CsNO3 (Pmmn) by r²SCAN+rVV10 → calculated smallest valence-to-conduction band separation at the same k-point 3.70 eV
HgAsO$_{3}$ (P$\bar{3}$1m, no. 162) by DFT-HSE06 → calculated smallest valence-to-conduction band separation at the same k-point 2.86 eV
potassium oxide (Fm$\bar{3}$m, no. 225) by HSE06+D3 → calculated smallest valence-to-conduction band separation at the same k-point 4.01 eV, theoretical density 2.58 g/cm³, energy relative to competing phases -247 meV atom⁻¹; vs measured: density = 2.32 g/cm³ (CaF2 type)
GeBrCl (Pnma) by r²SCAN+rVV10 → calculated smallest valence-to-conduction band separation at the same k-point 3.07 eV
sulvanite copper tantalum sulfide by DFT-HSE06 → calculated smallest valence-to-conduction band separation at the same k-point 3.47 eV, theoretical density 4.79 g/cm³, energy relative to competing phases -88 meV atom⁻¹
Sn$_{4}$Se$_{3}$I$_{2}$ (P$\bar{3}$m1, no. 164) by DFT-HSE06 → calculated smallest valence-to-conduction band separation at the same k-point 0.39 eV
Rb$_{2}$OTe (P321, no. 150) by DFT-HSE06 → calculated smallest valence-to-conduction band separation at the same k-point 3.22 eV
Li$_{2}$MgF$_{4}$ (Cmmm, no. 65) by DFT-HSE06 → calculated smallest valence-to-conduction band separation at the same k-point 10.01 eV
Pt$_{2}$ZrSe$_{6}$ (P$\bar{3}$m1, no. 164) by DFT-HSE06 → calculated smallest valence-to-conduction band separation at the same k-point 1.43 eV
LiZr$_{2}$N$_{3}$ (C2/m, no. 12) by DFT-HSE06 → calculated smallest valence-to-conduction band separation at the same k-point 1.73 eV
AgSbBr$_{4}$ (P2/c, no. 13) by DFT-HSE06 → calculated smallest valence-to-conduction band separation at the same k-point 2.92 eV
Na$_{2}$Be$_{3}$O$_{4}$ (C2, no. 5) by DFT-r2SCAN → calculated smallest valence-to-conduction band separation at the same k-point 4.58 eV